DFT results

compound & space group & system & method & result \\
\hline
CsTlCl2 & Fm-3m & temperature: 600, bands: hse06, doping: 21 & Boltzmann transport at a constant relaxation time (r2SCAN's bands fitted to HSE06's, with spin-orbit coupling) & thermopower at 600 K for electron doping of 10²¹ cm⁻³ within the constant scattering time approximation -115 μV/K; inertial (conductivity) effective mass at 10²¹ electrons/cm³ and 600 K 1.20 m0; electron complexity factor at 600 K and n = 10²¹ cm⁻³ 2.4; maximum n-type power factor at 600 K (τ = 10 fs) 35.7 μW/(cm K²); doping-optimised n-type power factor along the most favourable axis at 600 K for a 10 fs scattering time 35.7 μW/(cm K²); best-to-worst-axis S²σ ratio at 600 K, at the electron concentration that maximises the best-axis S²σ 1.0 \\
SiS & Cmc21 & temperature: 300 & r2SCAN+D4 & largest eigenvalue of κ_lat (r2SCAN, phonon BTE, T = 300 K) 16.46 W/m-K; isotopically pure average lattice thermal conductivity at 300 K (r2SCAN, BTE) 10.36 W/m-K; τ_4ph⁻¹/τ_tot⁻¹ for heat-carrying modes (r2SCAN-BTE, T = 300 K) 23.9 %; phonon mean free path at 50% cumulative lattice thermal conductivity at 300 K (BTE, r2SCAN) 18.0 nm; a-axis lattice thermal conductivity at 300 K (r2SCAN, phonon BTE) 16.46 W/m-K; r2SCAN lattice thermal conductivity κ_L in the b direction at 300 K from the phonon Boltzmann equation 0.90 W/m-K \\
Hg2GeTe4 & Pmn21 & - & r2SCAN+rVV10 & mean atomic volume 33 Å³ per atom \\
Sc3CuAl7Ge & Pmmm & - & DFT-r2SCAN & total magnetic moment per atom 0.0 Bohr magnetons per atom \\
Cu14ZnSi4 & I-42d & - & DFT-r2SCAN & width of the photon-energy range with indefinite permittivity 0.00 eV; C*_ab 2; L* value 81; a* value 0.00; color coordinate b* 2; lowest principal plasma energy 4.25 eV \\
Cs4HgGa12Sb6P4 & I-43m & - & DFT-r2SCAN & ρ_calc 5.82 g/cm3; energy above the convex hull of competing phases 39 meV atom⁻¹; cohesive energy 2.82 eV atom⁻¹ \\
SrMgZnP2 & P3m1 & - & DFT-HSE06 & highest Γ-point phonon frequency without LO–TO splitting (HSE06) 337 cm-1; IR intensity of the strongest mode (HSE06) 849 km/mol per formula unit; HSE06 total integrated infrared absorption intensity per unit volume 22.35 km/mol per Å³; HSE06 intensity of the strongest IR band as a share of the total IR intensity 35 % \\
Tl2Ta4O11 & C2/c & (100) surface & DFT-r2SCAN & surface energy 0.8 J/m2 \\
KGeNbO5 & P21/c & - & DFT-r2SCAN & calculated band-gap energy 3.6 eV \\
Y4HgMo3O16 & P2/c & - & DFT-r2SCAN & total magnetic moment per atom 0.0 Bohr magnetons per atom \\
Pt2HfS6 & P3m1 & - & r2SCAN+rVV10 & mean atomic volume 20 Å³ per atom \\
AgCl2 & I41/amd & (213) surface plane & r2SCAN+rVV10 & E_vac − E_F 6.9 eV \\
KNaV2Mo2O12 & P1 & - & r2SCAN+rVV10 & total magnetic moment per atom 0.0 Bohr magnetons per atom \\
ordered PbAs0.25P0.75 & P-1 & - & strained cells' stresses (r2SCAN+rVV10) & longitudinal elastic stiffness given to AMSET 47 GPa \\
Ge2SeS & R3m & temperature: 300 & Boltzmann equation in r2SCAN+rVV10 & orientation-averaged phonon thermal conductivity at 300 K from r²SCAN Boltzmann transport calculations 5.23 W/m-K; κ_lat along the lowest-conductivity axis (T = 300 K, BTE, r²SCAN) 1.20 W/m-K; ratio of κ_L in the most conductive direction to that in the least conductive at 300 K (Boltzmann transport, r²SCAN) 6.05; r2SCAN BTE mode-averaged phonon linewidth normalized by frequency at 300 K 2.10 %; proportion of κ_L due to wave-like phonon tunnelling at 300 K (Boltzmann equation, r2SCAN) 2.00 % \\
B18O21N4 & R32 & - & r2SCAN, Reuss's bound at 300 K & bulk modulus (Reuss bound) at 300 K calculated with r²SCAN 0.6 GPa \\
Sc3GeSe2 & Immm & (001) surface plane & DFT-r2SCAN & surface energy 0.9 J/m2 \\
YCoC & P42/mmc & - & r2SCAN, Reuss's bound at 300 K & bulk modulus (Reuss bound) at 300 K calculated with r²SCAN 129.3 GPa \\
CoAlO3 & R3c & - & DFT-r2SCAN & r2SCAN full-QHA average linear CTE at 300 K 5.1 10⁻⁶/K; percentage of the positive CTE contribution offset by negative-Grüneisen modes at 300 K (r2SCAN) 0.00 %; lattice heat conductivity over linear thermal expansivity (λ_lat/α) at 300 K with the r2SCAN functional 12.11 MW/m \\
Yb2Al2O5 & Pnma & - & DFT-r2SCAN & shear modulus G 81 GPa; E 208 GPa \\
Zn4GeO6 & P3 & carriers: electrons & full matrix elements in PBEsol, on HSE06's bands & mobility of electrons from a full-matrix-element calculation 120 cm²/Vs \\
Ga2SiS & I-42d & - & DFT-r2SCAN & calculated band-gap energy 1.7 eV \\
AgCu2TaSe4 & P-42m & - & DFT-HSE06 & calculated band-gap energy 2.4 eV \\
palmierite-type Sr3V2O8 & - & (11-20) surface plane & DFT-r2SCAN & surface energy 0.8 J/m2 \\